Computed values

We ran r²SCAN on MgNb2Rh3 in P4/mmm, no. 123 and found that its real relative permittivity (n² − k²) at 633 nm is -3.4 and its ε2 at 633 nm is 32.
We ran r²SCAN on NdCoSi2 in Cmcm, no. 63 and found that its real relative permittivity (n² − k²) at 633 nm is 3.8 and its ε2 at 633 nm is 11.
We ran r2SCAN+rVV10 on SrNiBi2 in P4/nmm, no. 129 and found that its real relative permittivity (n² − k²) at 633 nm is -5.9 and its ε2 at 633 nm is 7.5.
When TiCu4Zn3 in P4/mmm is calculated with r²SCAN, the real relative permittivity (n² − k²) at 633 nm is 2.0 and the ε2 at 633 nm is 18.
When Y2Pt2Al in Immm is calculated with r²SCAN, the real relative permittivity (n² − k²) at 633 nm is -4.7 and the ε2 at 633 nm is 14.
When BiIn4Te3 in I4/mmm is calculated with r2SCAN+rVV10, the real relative permittivity (n² − k²) at 633 nm is 4.4 and the ε2 at 633 nm is 20.
When TbPtP in P-6m2, no. 187 is calculated with r²SCAN, the real relative permittivity (n² − k²) at 633 nm is 1.9 and the ε2 at 633 nm is 13.
We ran r²SCAN on La4RhSi in C2/c, no. 15 and found that its real relative permittivity (n² − k²) at 633 nm is -0.56 and its ε2 at 633 nm is 21.
When SrIrGa6 in P4/mmm, no. 123 is calculated with r²SCAN, the real relative permittivity (n² − k²) at 633 nm is -8.4 and the ε2 at 633 nm is 18.
When Hf2ZrAl in P4/mmm, no. 123 is calculated with r²SCAN, the real relative permittivity (n² − k²) at 633 nm is 0.27 and the ε2 at 633 nm is 26.
When Mg2NiSn in P6_3/mmc, no. 194 is calculated with r²SCAN, the real relative permittivity (n² − k²) at 633 nm is 1.7 and the ε2 at 633 nm is 26.
We ran r²SCAN on LaZn4Ge3 in P4/mmm, no. 123 and found that its real relative permittivity (n² − k²) at 633 nm is -2.9 and its ε2 at 633 nm is 23.
We ran r²SCAN on Ta3NiC in Cmcm and found that its real relative permittivity (n² − k²) at 633 nm is 0.40 and its ε2 at 633 nm is 24.
When Zr5Ru4Zn in P4/mmm, no. 123 is calculated with r²SCAN, the real relative permittivity (n² − k²) at 633 nm is 2.9 and the ε2 at 633 nm is 25.
We ran r²SCAN on Ti2TaB4 in Immm, no. 71 and found that its real relative permittivity (n² − k²) at 633 nm is 3.3 and its ε2 at 633 nm is 22.
When Y3Si2 in P4/mbm is calculated with r²SCAN, the real relative permittivity (n² − k²) at 633 nm is 6.4 and the ε2 at 633 nm is 16.